Q: What does r2SCAN+rVV10 give for SiH4 adsorbed on bare Pt(111) (coverage 0.94 per nm², reacted: split into SiH (on Pt) and 3 × H (on Pt), 3 Si-H bonds opened)?
A: The closest bonding distance of adsorbate Si to surface Pt is 2.27 Å and the closest bonding distance of adsorbate H to surface Pt is 1.84 Å.